We ran RPBE on S diffusion in fcc Cu along the Σ3 (111) symmetric tilt grain boundary with tilt axis [1-10] (remark: the same calculation in r2SCAN missed its lab check) and found that its S_Cu–V_Cu pair migration barrier along [1-10] is 0.65 eV, its S_Cu–V_Cu pair migration barrier along [11-2] is 0.65 eV, its S interstitial(cy) migration barrier along [1-10] is 0.40 eV and its S interstitial(cy) migration barrier along [11-2] is 0.40 eV.
When aqueous [Cu(C2H4NO2)2]⁻ (distorted T-shaped, singlet, ligand bound by 2 amine N and 1 carboxyl O; ligand, in any protonation state: glycinate) is calculated with ωB97M-V/SMD//B3LYP-D4 with no outer waters, the lowest Wiberg bond order from Cu to the ligand's amine N is 0.24, the highest Wiberg bond order from Cu to the ligand's amine N is 0.25 and the Cu-O(carboxyl) bond order (Wiberg) is 0.05.
We ran r²SCAN + Kubo-Greenwood on PBEsol geometries on random substitution of molybdenum by aluminum in dimolybdenum nitride (I4₁/amd) (mean over directions with stationary atoms, defect-to-lattice-site ratio 3.1:100, or 5% of the molybdenum positions) (remark: not checked against measurements; the perfect host distorts too; even the perfect host changes shape in PBEsol, so it may not keep this structure) and found that its residual (zero-temperature) resistivity is 72.8 μΩ cm and its residual resistivity per unit defect concentration is 23 μΩ cm per % of sites.
We ran HSE06 on r²SCAN geometries on a Zn atom (bonded to 4 O at 1.95 to 2.02 Å) in non-crystalline In–Ga–Zn oxide with [In]:[Ga]:[Zn] = 1:3:2 (quenched structure 5, no defects) (remark: such values missed their lab check; a learned potential made the glass) and found that its ⁶⁷Zn quadrupole coupling constant (C_Q) is 24.9 MHz.
We ran rev-vdW-DF2 on Al(EtCp)(CH3) adsorbed on Al/Ir-terminated IrAl(110) and found that its shortest interfacial Al–Ir bond, adsorbate Al to surface Ir is 2.53 angstrom, its shortest bond between an Al atom of the adsorbate and an Al atom of the surface is 2.58 angstrom, its shortest interfacial C–Ir bond, adsorbate C to surface Ir is 2.21 angstrom, its shortest interfacial C–Al bond, adsorbate C to surface Al is 2.26 angstrom, its maximum Al–C bond distance in the adsorbate is 2.22 angstrom and its largest C-C bond length inside the adsorbate is 1.53 angstrom.
When wurtzite GaN with Mg on 33.3% of the cation sites and Nb on 16.7% of the cation sites (stress-free, one quasi-random Ga24Mg16Nb8N48 cell) is calculated with r2SCAN meta-GGA (remark: not checked against measurements), the unit-cell dimension a is 3.306 angstrom and the unit-cell dimension along the c axis is 5.209 angstrom.
When pyridine adsorbed on bare Mo(110) (coverage 0.89 per nm², intact) is calculated with r²SCAN+rVV10, the Bader net charge on the adsorbed molecule or its fragments is -1.15 e and the work function change upon adsorption is -0.60 eV.
We ran rev-vdW-DF2 on r²SCAN+rVV10 geometries on the reaction B-C + H2O → B-OH + H-C of one molecule with one B-C bond in SiBCN glass (H atomic fraction 8%, model stoichiometry Si₂₈B₂₄N₅₄C₈H₁₀) (reaction at B having 2 B–N and 1 B–C bonds, cleaving a representative 1.6 Å bond to C that is 4-fold coordinated by B at 108°, 118° and 119° to the cleaved bond) (remark: the same calculation in r2SCAN+rVV10 missed its lab check on reaction energies; the glass is a bond-switching model; this glass's gap and easiest reactions may be those of defects) and found that its Δ_rE relative to the infinitely separated molecule and glass, negative if exoergic is 0.69 eV.
We ran CCSD(T)//ωB97X-D3(BJ) on the gas-phase reaction SiH(CH₃)₃ + CH₃OH → Si(CH₃)₃(OCH₃) + H₂ (remark: the same calculation in ωB97M-V missed its lab check on activation energies) and found that its ΔH‡(298 K) relative to separated reactants on the singlet surface is 144.6 kJ mol⁻¹.
When the reaction SiH3OC(CH3)(CHC(CH3)(O))* → SiH2OC(CH3)(CHC(CH3)(O))* + H* on Si-terminated IrSi(011) (axes b < a < c) is calculated with harmonic transition-state theory on RPBE//rev-vdW-DF2 (remark: the saddle has no imaginary mode on a rigid slab; it probably has a faster way to split; the saddle is mainly another motion than the bond's breaking), the log10 of the site-normalized backward rate constant in s⁻¹ at unit coverages, 300 °C is -5.7 and the log10 of the reactive sticking coefficient at 300 °C is -7.2.
When electron-impact cracking of YBr₂ gas to YBr⁺ + Br + 2e⁻ is calculated with B2GP-PLYP-D3(BJ)//ωB97X-D3(BJ) (remark: not checked against measurements), the thermochemical reaction threshold ΔE(0 K) is 10.84 eV.
When the reaction [C11H19O2]* + HfCp(NMe2)3 → NMe2* + [C11H19O2]Hf(C5H5)(NMe2)2* (HfCp(NMe2)3 = (cyclopentadienyl)tris(dimethylamido)hafnium) at a full inhibitor layer of 2,2,6,6-tetramethyl-3,5-heptanedione (enol) (bound by Hthd + OH* → C11H19O2* + H2O; 1.7 per nm²) on amorphous HfO₂ with 6.7×10¹⁴ OH/cm² (simulation cell cross-section 1.19 nm²) is calculated with HSE06-D3(BJ)//r²SCAN+rVV10 (remark: not checked against measurements; from a constrained structure, not a true saddle; one patch of a glass that a learned potential made), the E_TS relative to the separated reactants is 3.94 eV and the activation energy E_a referenced to the adsorbed state is 4.72 eV.
When the etch step Cl2(g) → Cl (on a further Si) + Cl (on a further Si), with the surface's Si-Si parted (the first reaction of Cl2 near the Si-Si back bond of (*Si)SiF3; once the site has reacted with 2 F2) on F-Si(100) surface (2×1, 1 F on each dimer atom) (supercell cross-section 1.18 nm²) is calculated with transition-state theory on HSE06-D3(BJ)//r²SCAN+rVV10 (remark: r2SCAN+rVV10 missed its lab check on barriers; a lower path may exist; another bond may react more easily), the log₁₀[r(1 Torr, 25 °C)/s⁻¹] for reaction from the gas phase (r per free site) is -5.1, the log₁₀[r(1 Torr, 250 °C)/s⁻¹] for reaction from the gas phase (r per free site) is -1.9, the log₁₀[r(1 Torr, 600 °C)/s⁻¹] for reaction from the gas phase (r per free site) is 0.0, the base-10 logarithm of the first-order rate constant in s⁻¹ for reaction of the adsorbed reactant at 25 °C is 1.2 and the base-10 logarithm of the first-order rate constant in s⁻¹ for reaction of the adsorbed reactant at 250 °C is 5.7.
When the reaction Zn* + 2 F* + H2O(g) → Zn vacancy + ZnF(OH)(g) + HF(g) at a top Zn atom (originally bonded to 4 F and 1 O) on fluorinated wurtzite ZnO(10-10) with 11.9 F/nm² (1.34 nm^2 surface supercell) is calculated with r²SCAN+rVV10 (remark: this method missed its lab check on which materials etch; the surface is metastable, as it has a lower form), the net reaction energy per atom removed is 3.05 eV.
When a Ga atom (bonded to 6 O at 1.89 to 2.07 Å) in amorphous In-Ga oxide (In:Ga = 1:2) (defect-free, quenched sample 2) is calculated with LAK on r²SCAN geometries (remark: such values missed their lab check; a learned potential made the glass), the ⁷¹Ga quadrupole coupling C_Q (eQV_zz/h) is -16.2 MHz.
When a 5-layer stack of BN in Ab Bc Ca Ac Cb stacking (stacking sequence read from the bottom up, capital letters denote anions) is calculated with r²SCAN+rVV10 (remark: not checked against measurements), the mean electrostatic potential at the atomic positions in layer 2 referenced to that in layer 1 (bottom layer counted first) is 143.1 mV, the upward e⁻ transfer (layer 1 → layer 2) is -3.27 ×10¹² cm⁻², the mean electrostatic potential at the atomic positions in layer 3 referenced to that in layer 2 (bottom layer counted first) is 125.3 mV, the upward e⁻ transfer (layer 2 → layer 3) is -3.23 ×10¹² cm⁻², the mean electrostatic potential at the atomic positions in layer 4 referenced to that in layer 3 (bottom layer counted first) is 2.8 mV and the upward e⁻ transfer (layer 3 → layer 4) is 0.02 ×10¹² cm⁻².